| formula | space group | functional | result |
|---|---|---|---|
| monoclinic strontium lanthanum zinc arsenide (Sr2LaZn2As4) | C2/m, monoclinic | r²SCAN+rVV10 | 11 component of the elastic stiffness tensor in Voigt notation 120 GPa; 12 component of the elastic stiffness tensor in Voigt notation 30.0 GPa; 13 component of the elastic stiffness tensor in Voigt notation 26.2 GPa; 22 component of the elastic stiffness tensor in Voigt notation 110 GPa; 23 component of the elastic stiffness tensor in Voigt notation 47.3 GPa; 33 component of the elastic stiffness tensor in Voigt notation 83.9 GPa |
| tetragonal GeSi3 | P-4m2, tetragonal | r²SCAN | 11 component of the elastic stiffness tensor in Voigt notation 187 GPa; 12 component of the elastic stiffness tensor in Voigt notation 28.6 GPa; 13 component of the elastic stiffness tensor in Voigt notation 56.9 GPa; 33 component of the elastic stiffness tensor in Voigt notation 158 GPa; 44 component of the elastic stiffness tensor in Voigt notation 79.0 GPa; 66 component of the elastic stiffness tensor in Voigt notation 50.7 GPa |
| monoclinic Ti4TaIr intermetallic | C2/m, monoclinic | r²SCAN | 46 component of the elastic stiffness tensor in Voigt notation 0.6 GPa |
| orthorhombic calcium oxide (CaO2) | Immm, orthorhombic | r²SCAN | 11 component of the elastic stiffness tensor in Voigt notation 165 GPa; 12 component of the elastic stiffness tensor in Voigt notation 80.5 GPa; 13 component of the elastic stiffness tensor in Voigt notation 68.5 GPa; 22 component of the elastic stiffness tensor in Voigt notation 157 GPa; 23 component of the elastic stiffness tensor in Voigt notation 30.3 GPa; 33 component of the elastic stiffness tensor in Voigt notation 245 GPa |